Q: What does LAK give for O15Sb4Sr5 (P-3m1) (remark: doubtful: it includes the strain energy of another functional's geometry)?
A: The ΔH_f is -2.40 eV per atom.

Task: estimate the GGA-PBEsol result for As2CaCd3N2Zn2 (Pm).
Answer: ΔH_f -0.09 eV per atom

Task: estimate the mBEEF result for GaHf2N (R-3m) (remark: doubtful: it includes the strain energy of another functional's geometry).
Answer: ΔH_f -1.14 eV per atom

Q: What does HSE06 give for CuInMg2S4 (I-42m)?
A: The ΔH_f is -1.10 eV per atom.

Task: estimate the r2SCAN+rVV10 result for ZrSnO4 (C2/c) (remark: doubtful: it includes the strain energy of another functional's geometry).
Answer: ΔH_f -2.89 eV per atom

Task: estimate the HSE06 result for Cu2Ta (P6/mmm) (remark: doubtful: it includes the strain energy of another functional's geometry).
Answer: ΔH_f 0.09 eV per atom

Q: What does r²SCAN give for an atomically thin sheet of ordered Sn0.6Ge0.4Se2 (C2/m) (1L nanosheet) (remark: doubtful: it includes the strain energy of another functional's geometry)?
A: The ΔH_f is -0.29 eV per atom.

Q: What does HSE06 give for NbPt2Ru (P4/mmm)?
A: The ΔH_f is -0.67 eV per atom.

Q: What does HSE06 give for CuNbPt (P-6m2) (remark: doubtful: it includes the strain energy of another functional's geometry)?
A: The ΔH_f is -0.45 eV per atom.

Q: What does r2SCAN+SOC give for PtRhW (Imm2) (remark: doubtful: it includes the strain energy of another functional's geometry)?
A: The ΔH_f is -0.29 eV per atom.

Task: estimate the PET-OMAD-S (machine-learned potential) result for Nb5Ru3 (P4/mmm).
Answer: ΔH_f -0.17 eV per atom

Q: What does SevenNet-l3i5 (machine-learned potential) give for Au6Ag2In (C2/m)?
A: The ΔH_f is -0.08 eV per atom.

Task: estimate the MS1 result for Cd2Pb4S3Se3 (C2/m) (remark: doubtful: it includes the strain energy of another functional's geometry).
Answer: ΔH_f -0.47 eV per atom

Q: What does HSE06 give for Cs4CuRbSb2 (R-3m)?
A: The ΔH_f is -0.40 eV per atom.

Task: estimate the SOGGA result for CoTi2Zn (P4/mmm) (remark: doubtful: it includes the strain energy of another functional's geometry).
Answer: ΔH_f -0.28 eV per atom

Q: What does PET-OMat-S (machine-learned potential) give for C6Nb3Ru4Ta (P1)?
A: The ΔH_f is -0.09 eV per atom.

Q: What does LDA give for zinc gallium selenide (ZnGa2Se4) (Fd-3m)?
A: The ΔH_f is -0.51 eV per atom.

Task: estimate the PET-OMat-S (machine-learned potential) result for Co2Fe2Pd (I4/mmm).
Answer: ΔH_f 0.02 eV per atom

Q: What does AM05 give for Zn2PBr (I-42d)?
A: The ΔH_f is -0.38 eV per atom.

Q: What does r²SCAN give for BaN4WZr (P21/m)?
A: The ΔH_f is -1.15 eV per atom.

Q: What does HSE06 give for FeIrSi2Y (I-4m2) (remark: doubtful: it includes the strain energy of another functional's geometry)?
A: The ΔH_f is -0.78 eV per atom.

Q: What does HSE06 give for ordered In0.5Ga0.5As (Pmc21)?
A: The ΔH_f is -0.39 eV per atom.

Q: What does vdW-DF2 give for ordered Cd0.75Hg0.25Se (Pmn21) (remark: doubtful: it includes the strain energy of another functional's geometry)?
A: The ΔH_f is -0.40 eV per atom.

Task: estimate the r²SCAN result for AsBiLa2 (R-3m).
Answer: ΔH_f -1.56 eV per atom

Task: estimate the MACE-MPA-0 (machine-learned potential) result for Mn2PbSc2Si (Imma).
Answer: ΔH_f -0.28 eV per atom

Q: What does GGA-PBEsol give for Fr4NaAg3S4 (C2/m)?
A: The ΔH_f is -0.69 eV per atom.

Task: estimate the MACE-MPA-0 (machine-learned potential) result for ordered LaAs0.8Sb0.2 (C2/m).
Answer: ΔH_f -1.50 eV per atom

Task: estimate the GGA-PBEsol result for AlBN2 (Pc).
Answer: ΔH_f -1.17 eV per atom

Task: estimate the r2SCAN+D3(BJ)+SOC result for Ag2Li3Lu (C2/m) (remark: doubtful: it includes the strain energy of another functional's geometry).
Answer: ΔH_f -0.07 eV per atom

Q: What does LDA give for CuInSn (F-43m) (remark: doubtful: it includes the strain energy of another functional's geometry)?
A: The ΔH_f is -0.03 eV per atom.

Q: What does r²SCAN give for Co8BC3 (C2/m)?
A: The ΔH_f is 0.17 eV per atom.

Task: estimate the GGA-PBEsol result for CaNbO3 (R3c).
Answer: ΔH_f -2.88 eV per atom